First-principles data

formula & case & theory & R(C-C) in the transition-state geometry, new bond [Å] & lower bound on the imaginary frequency of the transition state [cm-1] \\
\hline
otherwise hydrogen-terminated diamond(111) & reaction C2H4(g) → C2H4* (addition to dangling bonds; one C atom bonds to the bare site) at a bare C atom, a neighbouring C bears H, 0.88 nm² cell & r2SCAN+rVV10 & 2.28 & 304 \\